Simulation summary

| formula | theory | remark | result |
|---|---|---|---|
| Co2MnAl(110)/Cu3TaS4(110) interface | r²SCAN+rVV10 | this method failed a lab check: work of separation | ideal work of separation 1.65 J m⁻² |
| GaSb0.8125As0.1875–Al0.4375In0.5625As heterointerface, pseudomorphic on InP(001) | HSE06 with spin–orbit coupling | - | conduction band lineup (Al0.4375In0.5625As measured from GaSb0.8125As0.1875) -0.268 eV; valence band lineup (GaSb0.8125As0.1875 measured from Al0.4375In0.5625As) 0.932 eV; theoretical E_g(GaSb0.8125As0.1875) 0.630 eV; theoretical E_g(Al0.4375In0.5625As) 1.293 eV |
| P213 OsSi(100) on P-3m1 BaMg2Sb2(10-11) | r²SCAN+rVV10 | - | ideal work of separation 1.95 J m⁻²; shortest nearest-neighbor distance across the interface 2.67 Å; dipole potential step across the interface 1.36 eV |
| Ga0.6875Al0.3125N–GaN heterointerface, pseudomorphic on GaN(0001) | HSE06 with spin–orbit coupling | - | conduction band lineup (GaN measured from Ga0.6875Al0.3125N) -0.333 eV; theoretical E_g(Ga0.6875Al0.3125N) 3.795 eV; theoretical E_g(GaN) 3.223 eV |
| hexagonal C(0001)/In4Sn3O12(001) interface | r²SCAN+rVV10 | - | shortest nearest-neighbor distance across the interface 2.83 Å; dipole potential step across the interface -1.11 eV |
| RhTe(10-10)/Ni3Ge(110) interface | r²SCAN+rVV10 | - | ideal work of separation 2.27 J m⁻²; shortest nearest-neighbor distance across the interface 2.37 Å; contact potential difference (CPD) 0.41 eV |
| WO3(001)/Ca2Ta2O7(100) interface | r²SCAN+rVV10 | - | shortest nearest-neighbor distance across the interface 2.01 Å; dipole potential step across the interface 0.80 eV |
| RhTe on 4H-SiC(000-1) | r2SCAN | - | interface energy 0.99 J m⁻² |